Computed values

| formula | space group | system | functional | remark | result |
|---|---|---|---|---|---|
| LuNiGa<sub>2</sub> | No. 63 | r2SCAN structure, axes a < c < b | LAK + Boltzmann transport with a constant relaxation time | the same calculation in r2SCAN missed its lab check on Hall coefficients for a constant mean free path | ordinary weak-field Hall coefficient at 295 K (negative if electron-like) (field along a) 1.25 ×10⁻¹⁰ m³/C; ordinary weak-field Hall coefficient at 295 K (negative if electron-like) (field along b) 4.96 ×10⁻¹⁰ m³/C; ordinary weak-field Hall coefficient at 295 K (negative if electron-like) (field along c) 3.71 ×10⁻¹⁰ m³/C; ordinary weak-field Hall coefficient at 295 K (negative if electron-like) (averaged over directions) 3.31 ×10⁻¹⁰ m³/C |
| clean amorphous InGaZnO<sub>4</sub> surface | - | surface Zn atom (bonded to 3 O, and to N of the adsorbate; 1.5 Å below the adsorbate-free surface's top heavy atom) beside intact adsorbed ZrCp(NMe2)3, coverage 0.86 per nm² | r2SCAN on r2SCAN+rVV10 geometries | one small patch, and a learned potential made the glass; at best metastable, as a reacted form is lower | Bader charge of Zn (ground state) 1.26 e; Bader charge of Zn (with the core hole, counting its charge) 1.83 e |